Computed values

At the DFT (r2SCAN) level, Ga at the Mo(110)/α-quartz SiO<sub>2</sub>(0001) coincidence interface with O-terminated SiO<sub>2</sub> (solute on the most compressed Mo site, one per 1.19 nm², 17:6 cell match, 4.7° rotation, SiO<sub>2</sub> strain -0.9% and -4.3%) (remark: not checked against measurements; an idealized interface, with no sites tried inside the SiO2; the partner has distorted) shows a solute binding energy relative to a substitutional site in bulk Mo, negative if bound of 0.16 eV.
At the r2SCAN with half a core hole level, an O atom (neighbours Ga at 1.85 Å (which has 4 O), In at 2.08 Å (5 O), In at 2.31 Å (5 O); 2.19 Å from the defect) at an O vacancy (charge +2; the missing O was bonded to 2 In and 2 Ga; nearest metals In at 2.1 Å, Ga at 2.2 Å, In at 2.2 Å, Ga at 2.5 Å and Ga at 3.7 Å) in amorphous indium-gallium oxide (2:1 In:Ga) (1 eV line broadening, absolute energy scale set by the measured peak of ZnO) (remark: not checked against measurements; a learned potential made the glass) shows an O K-edge absorption cross section at the 1st of 3 peaks of 1.12 Mb, a X-ray absorption cross-section σ at the 2nd of 3 O K-edge peaks of 0.90 Mb and a σ<sub>abs</sub> at the 3rd of 3 O K-edge peaks of 0.45 Mb.
At the PBE0-D3(BJ) on r2SCAN+rVV10 geometries level, the reaction Si-N + H2S → Si-SH + H-N of one molecule with one Si-N bond in amorphous SiOCN with 11 at.% H (Si<sub>40</sub>O<sub>40</sub>N<sub>18</sub>C<sub>10</sub>H<sub>14</sub> model) (attack on Si bonded to 3 O and 1 N at one representative 1.74 Å bond, leaving N bonded to 1 H and 2 Si, its other bonds at 107° and 139° to the attacked one) (remark: the glass is a bond-switching model; the attacked bond doesn't fully break) shows a theoretical zone-center band gap of the transition-state supercell of 6.08 eV and a theoretical Γ-point band gap of the product supercell of 5.61 eV.
At the HSE06 ΔSCF on r2SCAN+rVV10 geometries level, a surface Si atom (bonded to 3 Si, and to C of the adsorbate; 1.1 Å below the adsorbate-free surface's top heavy atom; one of 2 alike) beside reacted InMe3 (split into CH3In (on Si) and 2 × CH3 (on Si)) on bare Si(111), with adatoms and rest atoms (2×2) (surface concentration Γ = 0.65 nm⁻²) (remark: its lab check passed, but had no case like this; the real surface's full reconstruction is left out; other products may be lower) shows a Si 2p3/2 BE (vs. E<sub>vac</sub> of the adsorbate-free surface, one-point calibration to experiment) of 104.16 eV and a Si 2p3/2 relative binding energy (substrate line set to zero) of 0.06 eV.
At the PBEsol on r2SCAN geometries level, Li on Al's site in Mo3Al (Pm-3n) (remark: not checked against measurements) shows a Li impurity formation energy, referenced to bulk Li and bulk Al of 2.03 eV.
According to r2SCAN on HSE06 geometries, the antimony-phosphorus pair (Sb<sub>Si</sub>–P<sub>Ge</sub>) in zinc blende Si<sub>0.5</sub>Ge<sub>0.5</sub> (an ordered alloy, charge +1, spin 1/2, about C3v symmetry, nucleus: Si with 4 Ge at 2.40 Å, 5.83 Å from the atom with the most spin, mean of 3 alike) (remark: the isotropic part lacks core polarization) has an isotropic hyperfine constant a(²⁹Si) of -25.1 MHz and a silicon-29 dipolar hyperfine coupling constant (A∥ − A<sub>iso</sub>)/2 of -1.18 MHz.
According to r2SCAN on r2SCAN+rVV10 geometries, a C atom (bonded to 3 H and C; one of 2 alike) of intact adsorbed AlMe2(OiPr) on bare Al(111) surface (surface concentration Γ = 0.91 nm⁻²) (remark: the hole is probably overscreened in this small cell) has a final-state partial charge on C from Bader analysis, including the charge of the core hole of -1.09 e and a ΔN<sub>Bader</sub> of the adsorbate (core-hole state minus ground state, overestimates charge transfer) of 0.47.
At the DFT (r2SCAN) level, H_i defect in amorphous In-W oxide, cation ratio In:W = 5:1 (165-atom supercell, sample 6) (remark: a learned potential made the glass; not checked against measurements) shows a mean energy over all O sites relative to the most stable form found, charge +1 of 0.85 eV and an energy scatter (1σ) over all O sites, charge +1 of 0.34 eV.